| Compound | System | Theory | Remark | 0 K bond dissociation energy [eV] |
|---|---|---|---|---|
| the gas-phase dissociation Al(OH)(Me-amd)2 → Al(OH)(Me-amd) + Me-amd | Me-amd: N,N'-dimethylacetamidinato | ωB97M-V//ωB97X-D3(BJ) | not checked against measurements | 4.86 |
| the gas-phase dissociation VH(vinyl)3 → V(vinyl)3 + H | - | B2GP-PLYP-D3(BJ)//ωB97X-D3(BJ) | not checked against measurements | 2.08 |
| gas-phase dissociation ScCp2Br → ScCp2 + Br | - | PBE0-D3(BJ)//ωB97X-D3(BJ) | not checked against measurements | 4.33 |
| gas-phase dissociation Cu(nacnac)(PF3) → Cu(PF3) + nacnac | nacnac: N,N'-dimethyl-2,4-pentanediiminato | ωB97M-V//ωB97X-D3(BJ) | not checked against measurements | 4.44 |